Simulation summary

- Mn (space group Fm-3m), at 6 GPa: WC (remark: doubtful: it includes the strain energy of another functional's geometry) enthalpy relative to the bcc structure -82.74 meV/atom